Computed values

formula; case; functional; normal kinetic energy of HfS at 301.03 fs [eV]; normal kinetic energy of HfS at 349.03 fs [eV]
(001) face of monoclinic HfO2, reconstructed while bare and then modified by O-to-S exchange at 11.4 per nm²; recoil ejection of HfS from the surface, kick along the outward normal to the group HfS as a whole with ligands that it shared with its neighbours, which has 2 Hf-O, 4 Hf-S and 2 S-Hf bonds to the surface and whose Hf lies 1.36 Å below the highest atom, 1.06 nm² cell at 0 K, one trajectory after a recoil of 19.54 eV; r2SCAN molecular dynamics; 1.19; 1.10